r2SCAN+SOC run on BaAu2 (I41/amd) (remark: doubtful: it includes the strain energy of another functional's geometry) finished: ΔH_f = -0.79 eV/atom
HSE03 run on WAl(111) slab (#227), 10.8 Å thick (remark: doubtful: it includes the strain energy of another functional's geometry) finished: E_surf = 2.28 J/m²
hybrid DFT (HSE06) run on Ta3Nb4Mn(110) slab (#123), 11.3 Å thick finished: calculated electronic band gap = 0.00 eV
hybrid DFT (HSE06) run on BaHfF6 (#67) (remark: doubtful: two programs disagree under PBEsol) finished: avg. NN distance r_NN = 2.139 angstrom, lattice parameter along the a axis = 7.592 angstrom, cell length b = 11.35 angstrom
PBEsol+DMFT run on MnFe3Ni8 (#69) finished: calculated electronic band gap = 0.00 eV
hybrid DFT (HSE06) run on Eu2CN2Cl2 (C2/m), (100) surface, 9.4 Å film finished: largest on-site spin moment = 6.857 Bohr magnetons
DFT (r2SCAN) run on CrCo4Ga3 (#123), neutral Co monovacancy (8-fold site), periodic cell with 32 atoms (remark: doubtful) finished: mean radial displacement of the defect's first coordination shell (positive outward) = -0.038 angstrom, max. displacement of host atoms = 0.045 angstrom
DFT (PBEsol) run on Pd3Al (#127), neutral interstitial H, periodic cell with 32 atoms finished: density of states within about 0.4 eV of the Fermi energy = 0.524 states/eV per atom
DFT (PBEsol) run on Cd4HgS4Se (Imm2), (010) surface, 8.3 Å film finished: ionization potential = 5.64 eV
HISS run on Ti2NiAu(110) slab (#99), 4.5 Å thick finished: work function φ = 4.13 eV
DFT (r2SCAN) run on Pb7GaSn (#149) (remark: doubtful) finished: ΔE_mix vs. P-31m Pb7Sn2 and P-31m Pb7Ga2 = -9.730 meV/atom
r2SCAN+rVV10 run on NbWTe4 (#164), neutral Nb monovacancy, periodic cell with 48 atoms (remark: doubtful: the cells may differ in a second way, such as a distortion that only some of them made, so their differences needn't come from the stated change) finished: density of states within about 0.4 eV of the Fermi energy = 0.390 states/eV per atom
DFT (r2SCAN) run on thoreaulite (Ta2SnO6), Cr dopant on a Ta site, substituted fraction x = 1/8 (remark: doubtful: differences from other cells or methods may come from unequal k-meshes, smearings or other settings) finished: largest on-site spin moment = 1.610 Bohr magnetons
hybrid DFT (HSE06) run on CsAuTeSe2(001) slab (#15), 3.6 Å thick finished: calculated E_g^dir = 2.677 eV
DFT (PBEsol) run on Ca4S3(11-20) slab (#166), 9.9 Å thick finished: E_surf = 0.88 J/m²
hybrid DFT (HSE06) run on Ti2Pt2AlSb (#122) finished: optical transition energy (median) = 3.612 eV